{"formula": "SrRuPdSn2", "sg": "No. 129", "xc": "DFT-r2SCAN", "remark": "metallic, and in good metals electrons carry most of the heat", "K/μ": 2.99, "longitudinal elastic wave velocity (vl) [km/s]": 4.03, "sound velocity vT (shear mode) [km/s]": 1.94, "mean sound velocity vm [km/s]": 2.18, "characteristic Debye temperature Θ [K]": 229, "amorphous limit of the lattice thermal conductivity [W m⁻¹ K⁻¹]": 0.55}
{"formula": "sodium hexafluorostannate(IV)", "sg": "No. 136", "xc": "r²SCAN + spin-orbit coupling", "valence-band spin-splitting energy [meV]": 0.00, "linear spin-splitting coefficient for holes [eV Å]": 0.00, "conduction band spin-splitting energy [meV]": 0.00, "spin-splitting strength α in the conduction band [eV Å]": 0.00}